{"formula": "Y3Rh2Ag", "sg": "P4/mmm, tetragonal", "xc": "r²SCAN", "ε_2^inter(3 eV)": 8.7, "ε_2^inter(5 eV)": 9.4}